Simulation summary

| Formula | Space group | Case | measured | Functional | Remark | Calculated electronic band gap [eV] |
|---|---|---|---|---|---|---|
| trigonal ordered Ga0.5Al0.5N | P3m1 | - | - | PBEsol | - | 2.81 |
| orthorhombic Pb2HfSnO6 | Pmm2 | - | - | HSE06 | - | 3.50 |
| triclinic Mg2Cd2ZnHgTe6 | P1 | C2 chemical order, 75% hetero-pairs | - | PBE+D3 | - | 0.90 |
| rhombohedral ordered In0.5Al1.5O3 | R-3 | R-3 chemical order, 12% hetero-pairs | - | HSE06@PBE | - | 5.04 |
| tetragonal SrPbTi2O6 | I4mm | - | Pb0.5Sr0.5TiO3 (alloy): optical gap 3.55 eV (film) | HSE06 | - | 3.34 |
| orthorhombic ordered Hf0.5Zr0.5O2 | Pban | - | - | HSE06@PBE | - | 6.26 |
| arsenopyrite (iron sulfarsenide) | - | - | band gap 0.78 eV | GW (G0W0@PBE) | - | 1.05 |
| orthorhombic Li2PdO2 | Immm | under uniaxial strain of -2.25% in the [010] direction | - | GW (G0W0@PBEsol) | - | 2.91 |
| AlB2N2P | P3m1 | - | - | GW (G0W0@PBE) | - | 1.85 |
| monoclinic ordered Sn0.5Ge0.5Se0.875Te0.125 | Pm | under uniaxial strain of +2% in the [100] direction | - | HSE06@PBE | - | 1.09 |
| TiSnS4 | - | isolated sheet | - | PBE | doubtful: so small a gap may close between the k-points | 0.05 |
| orthorhombic KLaHf2O6 | Amm2 | relaxed from the Cm phase | - | PW91 | - | 3.55 |